## Mn(SO₄)F [C2/c]
r²SCAN+U results
mean Bader effective charge Q_B of Mn: 2.03 e
mean Bader effective charge Q_B of S: 4.11 e
mean Bader effective charge Q_B of O: -1.36 e
mean Bader effective charge Q_B of F: -0.70 e

## RbAu₄In₂ [I4/mcm]
r2SCAN results
mean Bader effective charge Q_B of Rb: 0.75 e
mean Bader effective charge Q_B of Au: -0.55 e
mean Bader effective charge Q_B of In: 0.72 e

## BiPtTe [P3m1]
r²SCAN+rVV10 results
mean Bader effective charge Q_B of Bi: 0.64 e
mean Bader effective charge Q_B of Pt: -0.71 e
mean Bader effective charge Q_B of Te: 0.07 e

## RbAgAu₂S₂ [C2/m]
r²SCAN+rVV10 results
mean Bader effective charge Q_B of Rb: 0.84 e
mean Bader effective charge Q_B of Ag: 0.33 e
mean Bader effective charge Q_B of Au: -0.02 e
mean Bader effective charge Q_B of S: -0.56 e

## Mg₂HfIr₃ [Cmmm]
r2SCAN results
mean Bader effective charge Q_B of Mg: 1.62 e
mean Bader effective charge Q_B of Hf: 1.81 e
mean Bader effective charge Q_B of Ir: -1.68 e

## NaPaBrCl₄ [C2/m]
r²SCAN+rVV10 results
mean Bader effective charge Q_B of Na: 0.89 e
mean Bader effective charge Q_B of Pa: 2.45 e
mean Bader effective charge Q_B of Br: -0.59 e
mean Bader effective charge Q_B of Cl: -0.69 e

## Gd2Fe3Si5 [P4/mnc]
r2SCAN results
mean Bader effective charge Q_B of Gd: 1.46 e
mean Bader effective charge Q_B of Fe: -0.36 e
mean Bader effective charge Q_B of Si: -0.36 e

## Tl₃MnSb₂Se₆ [C2/m]
r²SCAN+rVV10 results
mean Bader effective charge Q_B of Tl: 0.54 e
mean Bader effective charge Q_B of Mn: 1.18 e
mean Bader effective charge Q_B of Sb: 1.03 e
mean Bader effective charge Q_B of Se: -0.81 e

## W₂Ru₅AlB₂ [P4/mbm]
r2SCAN results
mean Bader effective charge Q_B of W: 0.95 e
mean Bader effective charge Q_B of Ru: -0.74 e
mean Bader effective charge Q_B of Al: 2.09 e
mean Bader effective charge Q_B of B: -0.15 e

## C₁₁H₁₄N₂OS [P-1]
r²SCAN+rVV10 results
mean Bader effective charge Q_B of C: 0.22 e
mean Bader effective charge Q_B of H: 0.11 e
mean Bader effective charge Q_B of O: -1.22 e
mean Bader effective charge Q_B of N: -1.32 e
mean Bader effective charge Q_B of S: -0.03 e

## KThP₃O₁₀ [P2₁2₁2₁]
r2SCAN results
mean Bader effective charge Q_B of K: 0.91 e
mean Bader effective charge Q_B of Th: 3.01 e
mean Bader effective charge Q_B of P: 3.88 e
mean Bader effective charge Q_B of O: -1.56 e

## Tl2CrU2S6 [C2/m]
r²SCAN+rVV10 results
mean Bader effective charge Q_B of Tl: 0.62 e
mean Bader effective charge Q_B of Cr: 1.39 e
mean Bader effective charge Q_B of U: 2.02 e
mean Bader effective charge Q_B of S: -1.11 e

## C₉H₁₂CuN₄O₄ [P-1]
r²SCAN+rVV10 results
mean Bader effective charge Q_B of Cu: 1.19 e
mean Bader effective charge Q_B of C: 0.53 e
mean Bader effective charge Q_B of O: -1.26 e
mean Bader effective charge Q_B of N: -1.05 e
mean Bader effective charge Q_B of H: 0.27 e

## Ta5Co4P4 [I4/m]
r2SCAN results
mean Bader effective charge Q_B of Ta: 1.10 e
mean Bader effective charge Q_B of Co: -0.08 e
mean Bader effective charge Q_B of P: -1.30 e

## Ba2InSn [P21/m]
r2SCAN results
mean Bader effective charge Q_B of Ba: 1.19 e
mean Bader effective charge Q_B of In: -0.94 e
mean Bader effective charge Q_B of Sn: -1.45 e

## Ta₂VB₄ [Immm]
r2SCAN results
mean Bader effective charge Q_B of Ta: 1.13 e
mean Bader effective charge Q_B of V: 1.30 e
mean Bader effective charge Q_B of B: -0.89 e